GGA-PBE run on hexagonal LuPt2Sn (space group P63/mmc, hexagonal) finished: cell volume per atom = 20.0 Å3/atom
r2SCAN meta-GGA run on Li2InO2F (space group Pmmn) finished: cell volume per atom = 10.2 Å3/atom
r2SCAN+rVV10 run on triclinic mercury(I) oxide (space group P-1, triclinic) finished: cell volume per atom = 19.0 Å3/atom
r2SCAN meta-GGA run on orthorhombic CaPd2Cd (space group Cmcm, orthorhombic) finished: cell volume per atom = 20.3 Å3/atom
r2SCAN meta-GGA run on monoclinic Na4Al3Si3O12(O2) (space group C2, monoclinic) finished: cell volume per atom = 14.2 Å3/atom
GGA-PBE run on hexagonal TiTa4SiC4 (space group P63mc, hexagonal), non-spin-polarized finished: cell volume per atom = 12.1 Å3/atom
r2SCAN meta-GGA run on rhombohedral lithium beryllium phosphate (space group R3, rhombohedral) finished: cell volume per atom = 9.7 Å3/atom
GGA-PBE run on half-Heusler yttrium palladium bismuthide finished: cell volume per atom = 25.4 Å3/atom